Calculated properties

Task: estimate the hybrid DFT (HSE06) result for the F-O pair (F_C–O_i) in 4H-SiC (4H polytype, charge 0, spin 1/2, on the quasi-cubic site of C, about Cs symmetry, nucleus: F with 2 Si at 1.77 Å, part of the defect, 1.77 Å from the atom with the most spin) (remark: probably depends on the cell's size).
Answer: net spin on the atom (in its Voronoi cell) 0.019 electrons, net s spin on the atom (in its PAW sphere) 0.005 electrons and net p spin on the atom (in its PAW sphere) -0.001 electrons

Q: What does PBEsol on HSE06 geometries give for a vacancy of O in rutile TiO2 (P42/mnm) (charge 0, spin 1, about C1 symmetry, nucleus: Ti with 6 O at 2.00 to 2.03 Å, with the most spin)?
A: The net spin on the atom (in its Voronoi cell) is 0.371 electrons.

Task: estimate the r²SCAN on HSE06 geometries result for the Al-F pair (Al_Hf–F_O) in monoclinic HfO2 (P2_1/c) (charge +1, spin 1/2, on the O site with 3 Hf at a mean 2.08 Å, about C1 symmetry, nucleus: Hf with 7 O at 2.04 to 2.21 Å, 2.21 Å from the atom with the most spin) (remark: a lower, rearranged state exists).
Answer: net spin on the atom (in its Voronoi cell) -0.010 electrons

Q: What does PBEsol on HSE06 geometries give for the In-Fe pair (In_Si–Fe_i) in Si (charge 0, spin 3/2, about C2v symmetry, nucleus: Fe with 9 Si at 2.42 to 2.81 Å and 1 In at 2.74 Å, part of the defect and with the most spin)?
A: The net spin on the atom (in its Voronoi cell) is 2.179 electrons.

Q: What does DD-PBE0 on HSE06 geometries give for interstitial Au in β-Si3N4 (P63/m) (charge -2, spin 1/2, about Cs symmetry, nucleus: Si with 4 N at 1.68 to 1.74 Å, 5.54 Å from the atom with the most spin) (remark: this charge is never the stable one)?
A: The net spin on the atom (in its Voronoi cell) is 0.004 electrons.

Q: What does hybrid DFT (HSE06) give for the Al-H pair (Al_Si–H_i) in sinoite (Si2N2O) (charge +1, spin 1/2, about C1 symmetry, nucleus: Si with 1 O at 1.60 Å and 3 N at 1.70 to 1.77 Å, 1.77 Å from the atom with the most spin)?
A: The net spin on the atom (in its Voronoi cell) is -0.007 electrons, the net s spin on the atom (in its PAW sphere) is -0.003 electrons and the net p spin on the atom (in its PAW sphere) is -0.009 electrons.

Q: What does r²SCAN on HSE06 geometries give for the C-H pair (C_Si–H_i) in zinc-blende SiGe (an ordered alloy, charge 0, spin 1/2, about C3v symmetry, nucleus: Si with 4 Ge at 2.39 to 2.40 Å, 5.81 Å from the atom with the most spin, mean of 3 alike)?
A: The net spin on the atom (in its Voronoi cell) is 0.027 electrons.

Task: estimate the PBEsol on HSE06 geometries result for the vacancy-O pair (V_Ge–O_i) in Ge (at the measured lattice, charge -1, spin 1/2, about Cs symmetry, nucleus: Ge with 3 Ge at 2.46 to 2.55 Å, with the most spin) (remark: probably depends on the cell's size; sensitive to the k-mesh).
Answer: net spin on the atom (in its Voronoi cell) 0.122 electrons

Q: What does DD-PBE0 on HSE06 geometries give for the P-H pair (P_Si–H_i) in alpha-quartz SiO2 (P3_221) (charge -1, spin 1/2, about C1 symmetry, nucleus: P with 1 H at 1.44 Å and 4 O at 1.67 to 1.77 Å, part of the defect and with the most spin) (remark: this charge is never the stable one)?
A: The net spin on the atom (in its Voronoi cell) is 0.523 electrons.

Task: estimate the PBEsol on HSE06 geometries result for interstitial In in zinc-blende InP (F-43m) (charge +2, spin 1/2, about Td symmetry, nucleus: P with 4 In at 2.52 to 2.57 Å, 4.96 Å from the atom with the most spin, mean of 12 alike).
Answer: net spin on the atom (in its Voronoi cell) 0.003 electrons

Task: estimate the DD-PBE0 on HSE06 geometries result for an O interstitial in C-type Y2O3 (charge +1, spin 1/2, about C1 symmetry, nucleus: Y with 6 O at 2.16 to 2.32 Å, 2.29 Å from the atom with the most spin).
Answer: net spin on the atom (in its Voronoi cell) -0.005 electrons

Q: What does DD-PBE0 on HSE06 geometries give for Ir on Ga's site in InGaZnO4 (P2/m) (Ga and Zn ordered in rows, charge +1, spin 1/2, about Cs symmetry, nucleus: Ir with 5 O at 1.89 to 2.06 Å, part of the defect and with the most spin)?
A: The net spin on the atom (in its Voronoi cell) is 0.654 electrons.

Task: estimate the hybrid DFT (HSE06) result for a substitutional Cu impurity at the Ti site in tetragonal SrTiO3 (I4/mcm) (charge -1, spin 1, about C1 symmetry, nucleus: Cu with 6 O at 1.97 to 2.00 Å, part of the defect and with the most spin) (remark: some of the distortion may be the host's own).
Answer: net spin on the atom (in its Voronoi cell) 1.099 electrons, net s spin on the atom (in its PAW sphere) -0.007 electrons, net p spin on the atom (in its PAW sphere) -0.011 electrons and net d spin on the atom (in its PAW sphere) 1.123 electrons

Task: estimate the PBEsol on HSE06 geometries result for a Ga-on-As antisite defect in GaAs (charge +1, spin 3/2, about Td symmetry, nucleus: Ga with 4 As at 2.45 to 2.47 Å, 6.21 Å from the atom with the most spin, mean of 12 alike) (remark: the ground state is unsure).
Answer: net spin on the atom (in its Voronoi cell) 0.020 electrons